tetragonal As1 Co4 Ni4 P3 (space group #107) was studied in r2SCAN, where its density equals 7.842 g/cm³, its mean distance to the nearest neighbour equals 2.173 Å, its lattice constant a equals 4.919 Å, its lattice constant c equals 11.17 Å, its mean distance from P to its 5 nearest neighbours equals 2.188 Å and its mean distance from As to its 5 nearest neighbours equals 2.274 Å.
monoclinic Ge3 Ru1 Si1 W1 (space group #8) was studied in r2SCAN, where its density equals 10.13 g/cm³, its mean distance to the nearest neighbour equals 2.597 Å, its lattice constant a equals 8.645 Å, its lattice constant b equals 3.357 Å, its lattice constant c equals 6.441 Å and its β of the conventional cell equals 111.5 °.
CoRhAg2Te8 (space group C2/m) was studied in r2SCAN, where its density equals 7.293 g/cm³, its mean distance to the nearest neighbour equals 2.625 Å, its lattice constant a equals 10.59 Å, its lattice constant b equals 8.058 Å, its lattice constant c equals 9.050 Å and its β of the conventional cell equals 124.5 °.
monoclinic ordered Si<sub>0.25</sub>Ge<sub>0.75</sub>Cl<sub>2</sub> (space group #6) was studied in HSE06+D3, where its density equals 2.368 g/cm³, its mean distance to the nearest neighbour equals 2.113 Å, its lattice constant a equals 6.808 Å, its lattice constant b equals 4.143 Å, its lattice constant c equals 13.17 Å and its β of the conventional cell equals 90.78 °.
Within r2SCAN, monoclinic Ac2 Cs2 S3 Se1 (space group #6) is found to have a density of 5.130 g/cm³, a mean distance to the nearest neighbour of 3.176 Å, a lattice constant a of 7.821 Å, a lattice constant b of 4.516 Å, a lattice constant c of 8.606 Å and a β of the conventional cell of 107.7 °.
Within r2SCAN, rhombohedral Cu1 Ga1 O6 Si2 (space group #155) is found to have a density of 5.651 g/cm³, a mean distance to the nearest neighbour of 1.820 Å, a lattice constant a of 4.841 Å, a lattice constant c of 12.40 Å and a mean distance from the Ga site to its 3 nearest neighbours of 1.859 Å.
Within r2SCAN, orthorhombic Cu2 O3 Pb1 (space group #65) is found to have a density of 7.748 g/cm³, a mean distance to the nearest neighbour of 2.021 Å, a lattice constant a of 3.911 Å, a lattice constant b of 11.58 Å, a lattice constant c of 3.617 Å and a mean distance from the Pb site to its 8 nearest neighbours of 2.680 Å.
tetragonal Ba1 Mo1 O8 Sr1 W1 (space group #82) was studied in HSE06, where its density equals 5.514 g/cm³, its mean distance to the nearest neighbour equals 1.921 Å, its lattice constant a equals 5.539 Å, its lattice constant c equals 12.42 Å, its mean distance from Ba to its 8 nearest neighbours equals 2.736 Å and its mean distance from Sr to its 8 nearest neighbours equals 2.670 Å.
orthorhombic As1 In1 O3 (space group #33) was studied in r2SCAN, where its density equals 6.135 g/cm³, its mean distance to the nearest neighbour equals 1.884 Å, its lattice constant a equals 6.082 Å, its lattice constant b equals 5.275 Å, its lattice constant c equals 8.023 Å and its mean distance from the As site to its 6 nearest neighbours equals 2.301 Å.
Within r2SCAN, Y6ZnGeN8 (space group P-42m) is found to have a density of 4.939 g/cm³, a mean distance to the nearest neighbour of 2.117 Å, a lattice constant a of 5.106 Å, a lattice constant c of 10.10 Å and a mean distance from the Y site to its 4 nearest neighbours of 2.260 Å.
Within r2SCAN, tetragonal Ba1 O4 Pb2 Sr1 (space group #123) is found to have a density of 7.909 g/cm³, a mean distance to the nearest neighbour of 2.630 Å, a lattice constant a of 5.299 Å, a lattice constant c of 5.259 Å, a mean distance from Ba to its 6 nearest neighbours of 2.643 Å and a mean distance from Pb to its 6 nearest neighbours of 2.643 Å.
Al2Te5 (space group Cmc21) was studied in r²SCAN+D3(BJ), where its density equals 4.993 g/cm³, its mean distance to the nearest neighbour equals 2.663 Å, its lattice constant a equals 4.164 Å, its lattice constant b equals 16.02 Å, its lattice constant c equals 13.80 Å and its mean distance from the Al site to its 4 nearest neighbours equals 2.650 Å.
Within r2SCAN, hexagonal Ag1 Cs1 S1 (space group #187) is found to have a density of 5.107 g/cm³, a mean distance to the nearest neighbour of 2.917 Å, a lattice constant a of 4.404 Å, a lattice constant c of 5.282 Å and a mean distance from the Cs site to its 12 nearest neighbours of 3.666 Å.
Within r2SCAN, tetragonal Au2 Pd2 Sn1 (space group #139) is found to have a density of 14.10 g/cm³, a mean distance to the nearest neighbour of 2.787 Å, a lattice constant a of 3.359 Å, a lattice constant c of 15.15 Å and a mean distance from the Sn site to its 8 nearest neighbours of 2.775 Å.
Within r2SCAN, BaWO4 (space group P21/m) is found to have a density of 7.165 g/cm³, a mean distance to the nearest neighbour of 1.980 Å, a lattice constant a of 4.266 Å, a lattice constant b of 5.742 Å, a lattice constant c of 7.554 Å and a β of the conventional cell of 105.2 °. As measured, BaWO4 (tetragonal, I41/a) has a density of 6.4 g/cm³.
rhombohedral Ag1 N1 O3 (space group #167) was studied in PBEsol, where its density equals 6.176 g/cm³, its mean distance to the nearest neighbour equals 1.892 Å, its lattice constant a equals 5.080 Å, its lattice constant c equals 12.26 Å and its mean distance from the N site to its 6 nearest neighbours equals 1.844 Å. In experiments on Ag1 N1 O3 (Pbca), the density is 4.35 g/cm³ (298 K).